1. P at the fcc Ir Σ5 (210)[001] symmetric tilt GB, one impurity atom per 0.83 nm²: PBEsol (remark: the same calculation in r2SCAN missed its lab check) ΔE_seg for the most stable segregation site, bulk Ir substitutional reference (negative = attractive) -2.13 eV
2. Th at the coincidence interface of Ir(111) with O-terminated α-quartz SiO2(0001), most stable interstitial site, one solute atom per 0.83 nm², matched at 13:4 surface cells, rotated by 13.9°, SiO2 strained by -0.4% and -0.4%: r²SCAN (remark: not checked against measurements; an idealized interface, with no sites tried inside the SiO2; the partner has distorted) segregation energy ΔE_seg from a bulk Ir substitutional site (negative if bound) -7.64 eV
3. Ru at the Ir/TiN coincidence phase boundary with (111) planes facing each other and Ti-terminated TiN, 1.02 nm² of interface per solute atom, surface cell ratio 16:13, relative rotation 13.9°, residual TiN strain 0.8% / 0.8%: RPBE (remark: not checked against measurements; an idealized interface, with no sites tried inside the TiN) ΔE_seg for the most stable segregation site, bulk Ir substitutional reference (negative = attractive) 0.04 eV
4. Ti at the Ir/β-Si₃N₄ coincidence phase boundary, (111) plane of Ir against (0001) plane of β-Si₃N₄, on the most open Ir position, 1 solute per 1.60 nm², 25:3 surface-cell ratio, 30° in-plane rotation, Si₃N₄ under 3.2% and 3.2% strain: r²SCAN (remark: not checked against measurements; an idealized interface, with no sites tried inside the Si3N4) segregation energy ΔE_seg from a bulk Ir substitutional site (negative if bound) -0.15 eV